When heavily fluorine-doped β-Ga2O3 (C2/m) with dopants occupying 5.56% of the oxygen sites (3.2×10²¹ atoms/cm³) (periodic array of neutral dopants, site beside 3 Ga (1 of them tetrahedral), at the undoped r2SCAN lattice, site symmetry m) is calculated with r2SCAN (remark: not checked against measurements; another form is close in energy, and other methods may prefer it), the lattice strain along a if the cell were freed is 0.576 %, the lattice strain along b if the cell were freed is 0.808 %, the lattice strain normal to a and b if the cell were freed is 0.903 %, the fractional lattice constant change divided by dopant number density is 2.40 Å^3 and the computed strain-induced band-gap shift (dopant lattice strain only) is -0.183 eV. When heavily yttrium-doped β-Ga2O3 (C2/m) with dopants occupying 4.17% of the gallium sites (1.6×10²¹ atoms/cm³) (periodic array of neutral dopants, site beside 6 O, at the undoped r2SCAN lattice, site symmetry m) is calculated with r2SCAN (remark: not checked against measurements), the lattice strain along a if the cell were freed is 0.710 %, the lattice strain along b if the cell were freed is 0.910 %, the lattice strain normal to a and b if the cell were freed is 0.366 %, the fractional lattice constant change divided by dopant number density is 4.18 Å^3 and the computed strain-induced band-gap shift (dopant lattice strain only) is -0.157 eV.